First-principles data

crystal & symmetry & system & functional & remark & result \\
\hline
a-InGaZnO (In:Ga:Zn = 1:4:1) & - & O atom (bonded to 3 Ga; 2.63 Å from the defect) at interstitial H (charge -1; as H on metal; nearest metals Ga at 1.6 Å, Ga at 2.2 Å, Ga at 3.2 Å, Ga at 3.3 Å and In at 3.4 Å) & HSE06 on r2SCAN geometries & such values missed their lab check; a learned potential made the glass; usually not the lowest form at this charge; includes a lasting rearrangement of the glass & quadrupole coupling C_Q of ¹⁷O 4.88 MHz \\
Σ9 (114)[1-10] symmetric tilt grain boundary in diamond-cubic Si & - & - & r2SCAN meta-GGA & not checked against measurements; a lower structure may exist; may depend on the cell's size & grain boundary energy 0.450 J/m²; excess volume per area 0.36 Å \\
Cu$_2$O(100) with 5.6 bridging OH/nm² (model of native copper oxide) & - & ethanol adsorbed, 1.43 nm² cell & r2SCAN+rVV10 & - & change in the cell's dipole moment on adsorption (positive if its positive end points outward) -0.01 e Å; zero-point correction to the adsorption energy 0.05 eV; harmonic entropy of adsorption (250 °C, 1 bar) -158 J/(mol K) \\
Ge(100)-2×1:H, with a single H on every dimer atom & - & inhibitor layer of (dimethylamino)trimethylsilane (bound by SiMe3(NMe2) + H* → SiC3H9* + C2H7N), 1.28 nm² cell & ωB97M-V//r2SCAN+rVV10 & r2SCAN+rVV10 missed its lab check on layers' densities and losses; the full layer is unfavourable at 200 °C and 100 Pa; this layer may not form & saturation coverage (until sites run out or further molecules gain over 0.5 eV less than the first) 3.1 molecules per nm² \\
gaseous FeCl2(CO)2 & - & name: dicarbonyldichloroiron & ωB97M-V//ωB97X-D3(BJ) & not checked against measurements & vertical ionization energy 9.39 eV; vertical electron affinity 1.69 eV; adiabatic electron affinity 2.36 eV; anion vertical detachment energy 3.05 eV \\
adsorbed cyclo[CH$_2$CH$_2$CH$_2$CH$_2$CH$_2$CH$_2$CH$_2$CH$_2$] on the Al-terminated θ-CuAl$_2$(001) surface & - & - & detailed balance with unit sticking on r2SCAN+rVV10//rev-vdW-DF2 & the same calculation in rev-vdW-DF2 missed its lab check on binding energies & log10 of the desorption rate constant in s⁻¹ (200 °C) 11.2; log10 of the desorption rate constant in s⁻¹ (300 °C) 12.0; log10 of the desorption rate constant in s⁻¹ (400 °C) 12.6 \\
clean Ru(0001) & - & reaction Mo(MeCp)(CO)2(NO) → Mo(MeCp)(CO)2* + NO* (Mo(MeCp)(CO)2(NO) = dicarbonyl(methylcyclopentadienyl)(nitrosyl)molybdenum), 1.01 nm² cell, gas at 10 Pa & transition-state theory on optB88-vdW//r2SCAN+rVV10 & r2SCAN+rVV10 missed its lab check on sticking probabilities; with estimated vibrations & log10 of the rate constant of the reaction from the adsorbed state in s⁻¹ (250 °C) 7.4 \\
a-InGaZnO (In:Ga:Zn = 3:1:2) & - & O atom (neighbours Ga at 1.87 Å (which has 4 O), Ga at 1.97 Å (5 O), Zn at 2.00 Å (4 O), In at 2.63 Å (6 O)), defect-free, quenched sample 4, 1 eV broadening, energy scale calibrated to ZnO's measured peak & r2SCAN with a full core hole & such values missed their lab check; a learned potential made the glass & onset of the O K-edge absorption (where the cross-section reaches 0.25 Mb) 532.51 eV; centroid of the O K-edge absorption (over 528 to 548 eV) 538.79 eV; peak energy of the O K-edge absorption (1st of 2 peaks) 534.7 eV; peak energy of the O K-edge absorption (2nd of 2 peaks) 538.3 eV \\
wurtzite AlN with Hf on 2.08% of the cation sites and C on 2.08% of the anion sites & - & stress-free, one quasi-random Al47HfCN47 cell & r2SCAN+rVV10 & - & mean Born effective charge of Al (perpendicular to c) 2.54 e; mean Born effective charge of Al (along c) 2.69 e; mean Born effective charge of Hf (perpendicular to c) 3.41 e; mean Born effective charge of Hf (along c) 4.86 e; mean Born effective charge of N (perpendicular to c) -2.56 e; mean Born effective charge of N (along c) -2.72 e \\
scandium-doped tetragonal ZrO$_2$ (P42/nmc), 6.25% of cation sites, with O vacancies on 1.56% (compensating) plus 1.56% (uncompensated) of O sites & - & stress-free, one quasi-random Zr30Sc2O62 cell & HSE06 hybrid DFT & the same calculation in r2SCAN+rVV10 missed its lab check & mean static permittivity (at fixed strain) 45.9; lowest principal static permittivity (at fixed strain) 20.1; middle principal static permittivity (at fixed strain) 55.4; highest principal static permittivity (at fixed strain) 62.1 \\
SiO$_2$ (amorphous, surface OH: 4.1 nm⁻²) & - & band of the antisymmetric C-H stretch of CH2 bonded to C and N (2 modes per cell) at the reacting site before the step O-H* + O-Hf(NEtMe)3* → (O)2Hf(NEtMe)2* + HNEtMe (earlier: Hf(NEtMe)4 binds at O-H and loses NEtMe as HNEtMe), 1.5 nm² cell & DFT (PBEsol) & not checked against measurements; one small patch, and a learned potential made the glass & infrared intensity (per cell, field normal to the surface) 9.3 km/mol \\
gas-phase dissociative electron attachment e⁻ + AlEtCl2 → AlEtCl⁻ + Cl & - & - & ωB97M-V//ωB97X-D3(BJ) & not checked against measurements & thermochemical threshold energy at 0 K 3.56 eV \\
the aqueous cleavage of the Y-O bond of Y(OH)F(H2O)-OY(OH)2(H2O) (a cluster model of Y2O3) by F⁻ & - & 3 further explicit waters, etchant at 1 mol/L, a path on which the metal first binds the new group & ωB97M-V/C-PCM//B3LYP-D4 & this method missed its lab check; the metal has fewer neighbors than in many solids, so may react far more easily than its film; the metal may hold too few waters; ωB97M-V's barriers on metals are below measured ones; forms with a further bridge, which can be much lower, were left out & Gibbs energy barrier at 25 °C (largest rise from the reactants or any minimum reached first) 64.0 kJ/mol; log10 of the Eyring rate per bond in s⁻¹ (25 °C, 1 mol/L of etchant) 1.6 \\
rock salt AlN with Ca on 25% of the cation sites and Zr on 25% of the cation sites & - & stress-free, one quasi-random Al24Ca12Zr12N48 cell & r2SCAN+rVV10 & - & effective coordination number of Al 4.6; mean bond length of Al 2.016 Å; effective coordination number of Zr 5.7; mean bond length of Zr 2.206 Å; effective coordination number of Ca 5.6; mean bond length of Ca 2.388 Å \\
zinc-blende GaP & F-43m & As on Ga's site, charge +2, no free-carrier scattering, 1e20 defects/cm³ & r2SCAN + T-matrix and Boltzmann transport & this method missed its lab check on dopants that give free carriers; the defect's scattering is probably a little low & lattice thermal conductivity at 300 K (with only the defect's force-constant change) 79.9 W/(m K) \\
polar o-ZrO$_2$ with 3.12% of the cations replaced by Sr and 1.56% of the O sites left vacant as compensation & - & clamped to the polar phase's (001) plane at -2% biaxial strain, in its own lowest orientation, one quasi-random Zr31SrO63 cell & r2SCAN meta-GGA & not checked against measurements & energy relative to the polar Pca21 film -22.5 meV per formula unit \\
a-InGaZnO (In:Ga:Zn = 1:3:6) & - & O atom (neighbours Ga at 1.87 Å (which has 3 O), Zn at 1.99 Å (4 O), Zn at 2.07 Å (4 O), In at 2.50 Å (6 O); 1.61 Å from the defect) at an O vacancy (charge +1; the missing O was bonded to 2 Ga and 1 Zn; nearest metals Ga at 1.1 Å, Ga at 2.1 Å, Zn at 2.4 Å, Zn at 3.1 Å and Zn at 3.6 Å) & HSE06 on r2SCAN geometries & not checked against measurements; a learned potential made the glass; this form is never the stable one in HSE06 & isotropic ¹⁷O hyperfine coupling -36.0 MHz; principal ¹⁷O hyperfine value (smallest in size) -19.8 MHz; principal ¹⁷O hyperfine value (middle in size) -20.3 MHz; principal ¹⁷O hyperfine value (largest in size) -68.0 MHz \\
wurtzite Al0.67Sc0.33N with Mg on 12.5% of the cation sites and compensating vacancies on 4.17% of the N sites & - & stress-free, one quasi-random Al26Sc16Mg6N46 cell, uniform polarization reversal through the layered hexagonal structure & r2SCAN+rVV10 & this method missed its lab check; probably an upper bound; real films switch at far lower fields & intrinsic coercive field from the path's steepest slope (forward) 7.3 MV/cm; intrinsic coercive field from the path's steepest slope (backward) 3.2 MV/cm \\
Ga-adatom-stabilized clean GaN(0001)-(2×2) surface & - & reaction GaCl3(g) → GaCl2* + Cl* (dissociative adsorption; GaCl2 goes to the Ga adatom and Cl to the Ga rest atom) at an adatom and the nearest rest atom (bare Ga and bare Ga), 1.05 nm² cell & RPBE//r2SCAN+rVV10 & not checked against measurements & adsorption energy before reaction (negative if bound) -1.87 eV; reaction energy (from the separated reactants to the product) -2.07 eV \\
Si(OSiH$_3$)(CH$_3$)$_2$-OSiH$_3$ in an aqueous medium & - & before any attack on the bond shown by the dash & B3LYP-D4/C-PCM & - & Si-O distance (bond to the leaving group) 1.654 Å \\
clean Cu(111) & - & reaction MoO2Cl2 → MoO2Cl* + Cl* at a full inhibitor layer of 3-hexyne (bound by hexyne → C6H9* + ½ H2; 2.7 per nm²), less one molecule per cell,, 1.48 nm² cell, gas at 10 Pa & transition-state theory on r2SCAN+rVV10 & not checked against measurements; from a constrained structure, not a true saddle; the inhibitors move aside, over an unknown barrier; with estimated vibrations & log10 of the reverse rate constant in s⁻¹ (400 °C) 10.4; log10 of the forward rate per site in s⁻¹, ignoring the reverse reaction (400 °C) 4.2 \\
amorphous In-Ga-Zn oxide (In:Ga:Zn = 4:2:3) & - & O atom (bonded to 2 In and 1 Ga at 1.92 to 2.14 Å), defect-free, quenched sample 2 & r2SCAN meta-GGA & such values missed their lab check; a learned potential made the glass & quadrupole coupling C_Q of ¹⁷O 6.43 MHz; field-gradient asymmetry η 0.55 \\
rhombohedral yttrium oxide fluoride & - & Si in an interstitial position & G₀W₀@r2SCAN + r2SCAN relaxation energies & a lower state may be missing; the guest may have taken a host atom's site; an unsure finite-size correction; the host's gap may be too narrow; not converged with the cell's size; not checked against measurements & transition level above valence band (+4/+2) 4.07 eV \\
amorphous HfO$_2$ with 6.7 OH per 100 Å² of surface & - & reaction O-H* + Hf(MeCp)2Me2 → O-Hf(MeCp)2Me* + CH4 (Hf(MeCp)2Me2 = dimethylbis(methylcyclopentadienyl)hafnium) at a full inhibitor layer of (dimethylamino)trimethylsilane (bound by SiMe3(NMe2) + H* → SiC3H9* + C2H7N; 2.5 per nm²), 1.19 nm² cell & r2SCAN+rVV10 & a surface atom is drawn up, over an unknown barrier; an unconfirmed saddle; one patch of a glass that a learned potential made & reacting H-C distance at the transition state 1.40 Å; reacting Hf-O distance at the transition state 2.50 Å; reacting O-H distance at the transition state 1.22 Å; reacting Hf-C distance at the transition state 2.45 Å \\
*CH$_3$CH$_2$CH$_2$CH → *CH$_3$CH$_2$CH$_2$C + *H on the Al/Sc-terminated Al$_3$Sc(111) facet & - & - & r2SCAN+rVV10//rev-vdW-DF2 & the same calculation in rev-vdW-DF2 missed its lab check & activation barrier from the adsorbed reactant 1.36 eV \\
gaseous tetraisopropoxohafnium (Hf(OiPr)4) & - & Hf atom (bonded to 4 O), isolated molecule & RPBE ΔSCF on r2SCAN+rVV10 geometries & its lab check passed, but lacked some of these elements; its calibration, in a metal, may not carry over; less sure for a transition metal in a compound & core-level Hf 4f7/2 binding energy (from the vacuum level, calibrated to one measured line) 20.92 eV \\
clean CoSi$_2$(111) surface with Si–Co–Si trilayer termination & - & Cl atom (bonded to Zr; one of 2 alike) of intact adsorbed ZrCl4, coverage 0.91 per nm² & PBEsol ΔSCF on r2SCAN+rVV10 geometries & not checked against measurements; at best metastable, as a reacted form is lower & core-level Cl 2p3/2 binding-energy shift (relative to Cl bonded to Zr in gaseous ZrCl4, after adding the adsorbate-free surface's work function) -2.64 eV \\
beta-Ga2O3 & C2/m & Ge on Ga's site next to a vacancy of Ga, charge 0, spin 1, on the Ga site with 4 O at a mean 1.84 Å and the Ga site with 4 O at a mean 1.84 Å, about C2h symmetry, nucleus: O with 2 Ga at 1.98 Å, with the most spin, mean of 2 alike & r2SCAN on HSE06 geometries & - & quadrupole coupling eQVzz/h of ¹⁷O -14.1 MHz; net spin on the atom (in its Voronoi cell) 0.900 electrons \\
amorphous HfF$_4$ model & - & reaction Hf(C2H5)* + 3 F* → Hf vacancy + HfF3(C2H5)(g) at a top Hf atom (originally bonded to 6 F), 1.39 nm² cell & RPBE//r2SCAN+rVV10 & not checked against measurements; one site of one small amorphous model & desorption energy of the etch product 0.67 eV \\
wurtzite zinc monoxide & - & As substituting for O, charge +1, spin 1, about C1 symmetry, nucleus: Zn with 3 O at 1.92 Å and 1 As at 2.47 Å, 2.47 Å from the atom with the most spin & PBEsol on HSE06 geometries & - & quadrupole coupling eQVzz/h of ⁶⁷Zn 44.8 MHz; net spin on the atom (in its Voronoi cell) 0.116 electrons \\
the bcc Mo(110) / L12 Al3Lu(111) junction & - & listed from the bottom up, matched at 18:4 surface cells, strained by up to 2.3%, close-packed rows parallel & PBEsol + Landauer transport & the same calculation in r2SCAN missed its lab check on sharp joins of pure metals; an idealized interface & specific resistance 1.58 fΩ m²; mean electron reflection probability (incident from the lower Mo) 71.6 %; mean electron reflection probability (incident from the upper Al3Lu) 38.5 %; Landauer conductance per area 0.3496 ×10¹⁵ S/m² \\
ferroelectric LiNbO3 & R3c & interstitial Ti & DD-RSH-CAM & a lower state may be missing; the guest may have taken a host atom's site; this method missed its lab check on levels & emission width at 300 K (hole capture at charge +3) 0.82 eV \\